Simulation summary

[SevenNet-l3i5 (machine-learned potential)] Pb2Te3 in P1, triclinic: lowest zone-center optical phonon frequency (negative if imaginary) = 23.16 cm⁻¹
[DD-RSH-CAM] BaMgSeSO8 in R3, rhombohedral, pressurized to 5 GPa: calculated E_g^dir = 9.364 eV
[MS-PBEl] NbAg2 in Immm, orthorhombic: density of states within about 0.2 eV of the Fermi energy = 0.439 states/eV per atom, average Fermi velocity = 4.207 10⁵ m/s
[r²SCAN] Nb5CuAl4 in P4/mmm, tetragonal, (110) biaxial strain, ε = +0.8%: density of states within about 0.2 eV of the Fermi energy = 0.551 states/eV per atom, total energy per atom referenced to zero strain = 0.312 meV/atom, avg. in-plane stress (+ = tension) = 0.467 GPa
[r²SCAN] La4AgS7 in C2/m, monoclinic: d_min(La–first shell) = 2.752 Å, maximum first-shell La–neighbour separation r_max = 3.509 Å
[WC] Zr3CoPd2Ge3 in Amm2: density of states within about 0.2 eV of the Fermi energy = 0.709 states/eV per atom
[r²SCAN] FePd4Ni4 in C2/m, monoclinic, (100) biaxial strain, ε = +1%: magnetic moment per atom = 0.88 μ_B/atom
[GLLB-SC] Ba2TiSnO6 in Fm-3m, cubic, (001) biaxial strain, ε = -2.25%: calculated E_g^dir = 5.528 eV